First-principles data

Calculations on Cu$_{2}$NiN$_{2}$F$_{4}$ (P2/m) (start: HSE06) with DFT (HSE06) yield a HSE06 starting-point band gap for G0W0 of 3.32 eV.
Calculations on Au$_{2}$O$_{3}$Se$_{3}$S (P1) with HSE06+D3 yield a formation energy per atom of -0.49 eV/atom.
With r2SCAN+rVV10, we obtain for Mo5P3 (Pmm2) a magnetization M of 0.00 Bohr magnetons per atom.
Calculations on RbV$_{2}$F$_{6}$ (Imma) with r2SCAN yield a magnetization M of 0.56 Bohr magnetons per atom.
Calculations on Nb$_{4}$GaC$_{2}$ (Cmcm) with r2SCAN yield a shear modulus of 108 GPa and an E of 279 GPa.
With r2SCAN, we obtain for AuInGa$_{2}$O$_{6}$ (I4/mcm) a formation energy per atom of -1.29 eV/atom.
Calculations on CaTaWC (Cmcm) with r2SCAN yield a formation energy per atom of -0.32 eV/atom.
With r2SCAN, we obtain for CdGeBi$_{2}$ (I$\bar{4}$2d) a formation energy per atom of 0.13 eV/atom.
With r2SCAN+U, we obtain for Cu$_{3}$O$_{2}$ (Cmmm) an average volume per atom of 15.6 Å³ per atom.
Calculations on the copper magnesium oxide CuMgO2 (I4_1/amd, tetragonal) with r2SCAN yield a largest local moment of 0.66 Bohr magnetons, a μ$_{0M}$ of 0.00 T and an E(lowest non-FM order) − E(FM) of -7 meV per magnetic atom.
With r2SCAN, we obtain for the (10$\bar{1}$2) Sc$_{2}$BiTe surface (P$\bar{6}$m2) a surface energy γ of 0.80 J m-2.
With linear response in r2SCAN, we obtain for NbPS (Immm) an electron-phonon mass enhancement parameter λ at the r2SCAN level of 0.62.
Calculations on Ag2AlSn3Ge3 (Pmma) with r2SCAN yield an average volume per atom of 24.7 Å³ per atom.
Calculations on Gd$_{2}$PdAuSe$_{5}$ (P1) with r2SCAN+rVV10 (remark: the magnetic order is undecided) yield a magnetization M of 1.56 Bohr magnetons per atom.
With r2SCAN+rVV10, we obtain for MoGe$_{3}$P$_{5}$ (P$\bar{3}$m1) a theoretical band gap of 0.00 eV.
Calculations on Ba$_{2}$Ru$_{2}$ZnSb$_{4}$ (P4/nmm) with r2SCAN yield an average volume per atom of 27.6 Å³ per atom.
With r2SCAN, we obtain for the (010) TiP$_{2}$Se$_{6}$ surface (Fdd2) a surface energy γ of 0.16 J m-2.
With r2SCAN+rVV10, we obtain for grumiplucite (Bi2HgS4) (C2/m) a volumetric mass density of 6.99 g/cm3, an E$_{compound}$ − E$_{competing}$ phases of -12 meV atom⁻¹ and an atomisation energy per atom of 2.97 eV/atom. In experiments on Bi2HgS4 (C2/m), the density is 7.02 g/cm³ (grumiplucite, calculated from X-ray cell).
Calculations on PtSi$_{2}$P$_{4}$ (Pca2$_{1}$) with r2SCAN+rVV10 yield a volumetric mass density of 4.77 g/cm3, an E$_{compound}$ − E$_{competing}$ phases of 127 meV atom⁻¹ and an atomisation energy per atom of 4.59 eV/atom.
With r2SCAN, we obtain for PtO(OH)$_{2}$ (P2$_{1}$2$_{1}$2$_{1}$) an average volume per atom of 8.4 Å³ per atom.
With r2SCAN, we obtain for the (10$\bar{1}$1) surface of moissanite-6H (silicon carbide) (remark: may be polar) a surface energy γ of 3.50 J m-2. When SiC (phase not stated) is measured, the mean surface energy is 2.8 J/m² (ceramic).
Calculations on MgRu$_{5}$ (C2) with r2SCAN yield a volumetric mass density of 9.85 g/cm3, an E$_{compound}$ − E$_{competing}$ phases of 70 meV atom⁻¹, an atomisation energy per atom of 5.50 eV/atom and a N(E$_{F}$) of 0.78 per eV per atom.
With r2SCAN, we obtain for Zn$_{2}$MoO$_{5}$ (P2$_{1}$/c) an average volume per atom of 12.8 Å³ per atom.
With r2SCAN, we obtain for InTiWN2 (Cmcm) (no spin) an average volume per atom of 13.4 Å³ per atom.
With r2SCAN, we obtain for HfTiFe4 (F-43m) a formation energy per atom of -0.24 eV/atom.
Calculations on MnTiNbN$_{2}$ (P4/nmm) with r2SCAN yield a volumetric mass density of 6.89 g/cm3, an atomisation energy per atom of 6.02 eV/atom and a N(E$_{F}$) of 0.402 per eV per atom.
With r2SCAN, we obtain for CoAl$_{3}$O$_{6}$ (R3) an average volume per atom of 8.5 Å³ per atom.
Calculations on RhRu$_{2}$O$_{6}$ (C2/m) with r2SCAN yield a formation energy per atom of -1.13 eV/atom.
With r2SCAN, we obtain for CrCoGa (P$\bar{3}$m1) a magnetization M of 0.14 Bohr magnetons per atom.
Calculations on MgB12H9 (P-3m1) with r2SCANh yield a theoretical band gap of 5.34 eV.
With r2SCAN, we obtain for Sr$_{3}$Nb$_{2}$CS$_{4}$ (P6$_{3}$/mmc) a volumetric mass density of 4.75 g/cm3, an E$_{compound}$ − E$_{competing}$ phases of 324 meV atom⁻¹, an atomisation energy per atom of 5.31 eV/atom and a N(E$_{F}$) of 0.02 per eV per atom.
Calculations on Mn3N (Amm2) with r2SCAN yield a formation energy per atom of -0.32 eV/atom. In experiments on Mn3N (phase not stated), the formation enthalpy is -31.2 kcal/mol (298 K).